First-principles data

* bare amorphous HfO2 surface, reaction [C6H7N]* + HfCl4 → [C6H7N]·HfCl4* at a full inhibitor layer of aniline (bound by aniline → C6H6N* + H*; 1.7 per nm²), 1.19 nm² cell: r2SCAN+rVV10 (remark: not checked against measurements; one patch of a glass that a learned potential made) reaction energy to the adsorbed products, relative to the separated reactants -1.72 eV, E(separated products) − E(separated reactants) 1.20 eV
* dried non-crystalline SiO2 featuring exposed, strained Si sites and free OH groups at an areal density of 1.4 nm⁻², reaction O-H* + Ru(tmm)(CO)3 → O-Ru(CO)3(tmm·H)* (Ru(tmm)(CO)3 = tricarbonyl(trimethylenemethane)ruthenium) at a full inhibitor layer of butanethiol (bound by BuSH → C4H9S* + H*; 0.7 per nm²), 1.45 nm² cell: optB88-vdW//r2SCAN+rVV10 (remark: not checked against measurements; one patch of a glass that a learned potential made; the slab has a lower form) reaction energy to the adsorbed products, relative to the separated reactants -1.08 eV
* Si(100)-(2×1), with one NH2 and one H on each dimer, and every NH2 on the same side of the row, reaction Si-H* + RuCp2 → Si-Ru(C5H5)* + CpH (RuCp2 = bis(cyclopentadienyl)ruthenium), 1.18 nm² cell: rev-vdW-DF2//r2SCAN+rVV10 (remark: not checked against measurements) reaction energy to the adsorbed products, relative to the separated reactants 1.37 eV, E(separated products) − E(separated reactants) 1.69 eV, ΔE_rxn (separated reactants → separated products, surface annealed) 1.57 eV, E_des of the gaseous product 0.32 eV
* bare (110) face of tungsten, reaction Mo(cht)(CO)3 → Mo(cht)(CO)2* + CO* (Mo(cht)(CO)3 = tricarbonyl(cycloheptatriene)molybdenum) at a full inhibitor layer of ethanol (bound by EtOH → C2H5O* + ½ H2; 6.7 per nm²), less one molecule per cell,, 1.48 nm² cell: optB88-vdW//r2SCAN+rVV10 (remark: not checked against measurements; the reference layer relaxed to a lower form) reaction energy to the adsorbed products, relative to the separated reactants -0.58 eV
* bare Cu(111), reaction AlEt3 → AlEt2* + Et* (AlEt3 = triethylaluminium) at a full inhibitor layer of butanethiol (bound by BuSH → C4H9S* + ½ H2; 6.1 per nm²), 1.48 nm² cell: rev-vdW-DF2//r2SCAN+rVV10 (remark: not checked against measurements; a surface atom is drawn up, over an unknown barrier; includes a rearrangement of the surface; the inhibitors move aside, over an unknown barrier) reaction energy to the adsorbed products, relative to the separated reactants 1.46 eV
* Cu2O(100) with 5.6 bridging OH per nm² (a model of copper's native oxide), carrying the product of Ru(C6H6)(chd) → C12H13Ru* + H* (by C-H scission, and then H2O leaves to the gas, taking the surface's OH with it), reaction Ru(chd)(C6H5)* + H2 → Ru(C6H5)(H2)* + chd (with the co-reactant's H-H bond parted), 1.43 nm² cell: rev-vdW-DF2//r2SCAN+rVV10 (remark: not checked against measurements; the precursor's own reaction is doubtful) reaction energy to the adsorbed products, relative to the separated reactants 0.58 eV, E(separated products) − E(separated reactants) 1.22 eV, E_des of the gaseous product 0.64 eV
* bare TiN(100), reaction Ru(EtCp)(NC4H4) → C11H12NRu* + H* (by C-H scission, on the surface's metal atoms; Ru(EtCp)(NC4H4) = (ethylcyclopentadienyl)(pyrrolyl)ruthenium) at a full inhibitor layer of acetic acid (bound by AcOH → C2H3O2* + ½ H2; 5.6 per nm²), less one molecule per cell,, 1.78 nm² cell: optB88-vdW//r2SCAN+rVV10 (remark: not checked against measurements; other bonds change too) reaction energy to the adsorbed products, relative to the separated reactants 0.24 eV
* bare (110) face of molybdenum, reaction MoF6 → MoF4* + F* + F* at a full inhibitor layer of butylphosphonic acid (bound by BuPO3H2 → PC4H10O3* + ½ H2; 5.9 per nm²), 1.54 nm² cell: r2SCAN+rVV10 (remark: not checked against measurements; includes a rearrangement of the surface; the inhibitors move aside, over an unknown barrier) reaction energy to the adsorbed products, relative to the separated reactants 0.82 eV